Within PBEsol, layered LiCoO2 ((10-10)-plane biaxial strain: -2%) (remark: doubtful) is found to have an ε_⊥ (normal to the (10-10) plane) of 1.081 %.